* cubic AlCr (Fd-3m), +1.5% (110) biaxial strain: HISS net spin moment 0.00 μB/atom
* hexagonal Cu2Co5Ru (P-6m2), +3.38% [11-20]/[0001] shear strain: v2-sregTM net spin moment 1.07 μB/atom
* tetragonal Ni4PtFe2Mn (P4/mmm): WC net spin moment 1.39 μB/atom
* hexagonal SnMn4Sb3 (P-6m2), spiral order, spins rotating in 120° steps: LDA net spin moment 0.00 μB/atom
* monoclinic CrCuSrS3 (P2_1/m), parallel (FM) spin order: HSE06 net spin moment 0.50 μB/atom
* monoclinic Pt3Co3Fe (Cm), using the FeCo3Ni3 cell parameters: r2SCAN net spin moment 1.24 μB/atom
* monoclinic HFeOSe (Pm), -3% (010) biaxial strain, out-of-plane dimension fixed: PBEsol net spin moment 0.01 μB/atom
* cubic SnCoMnHf (F-43m), using the TiMnCoSn cell parameters: LDA net spin moment 0.00 μB/atom
* trigonal CoRu7W2 (P3m1): HSE06 net spin moment 0.16 μB/atom
* trigonal CrMgRbCl6 (P312), FM ordering: LDA net spin moment 0.33 μB/atom
* tetragonal FePd4Mg5 (P4/mmm): PBEsol net spin moment 0.22 μB/atom
* tetragonal BiNiPd6 (P4/mmm), -1% axial strain in the [001] direction: LDA net spin moment 0.10 μB/atom
* rhombohedral FeLa2MgS6 (R-3): PBEsol net spin moment 0.18 μB/atom
* cubic ReMnSr2O6 (Fm-3m): PBEsol (remark: doubtful) net spin moment 0.15 μB/atom [experiment: ReMnSr2O6 (double perovskite, P21/c): saturation moment per atom = 0.28 μB (4.2 K, at 5 T)]
* cubic InPd2Ce (Fm-3m): PBEsol net spin moment 0.08 μB/atom
* orthorhombic PbSnFe (Ima2), FM ordering: HSE06 net spin moment 0.91 μB/atom